α-cristobalite SiO2(101) with 4.9 NH2 per nm², etch step (*O)SiF3 + HF(g) → *OH + SiF4(g) (HF breaking the last Si-O back bond; once the site has reacted with 2 HF), 1.63 nm² cell | r²SCAN+rVV10 (remark: the surface is metastable, as it has a lower form) | zero-point energy correction to the barrier relative to the adsorbed reactant: -0.06 eV | transition-state ZPVE relative to that of the separated reactants: -0.02 eV | ZPE(adsorbed reactant state) − ZPE(separated reactants): 0.05 eV | vibrational zero-point energy of the separated products relative to that of the separated reactants: 0.07 eV
H-terminated Si(110) (one H per surface Si atom), etch step (*Si)(*SiH)2Si• + CF4(g) → (*Si)(*SiH)2SiF + CF3(g) (the dangling bond taking F from CF4), computational cell spanning 1.25 nm² in the surface plane | r²SCAN+rVV10 | zero-point energy correction to the barrier relative to the adsorbed reactant: -0.07 eV | transition-state ZPVE relative to that of the separated reactants: -0.06 eV | ZPE(adsorbed reactant state) − ZPE(separated reactants): 0 eV | vibrational zero-point energy of the separated products relative to that of the separated reactants: -0.06 eV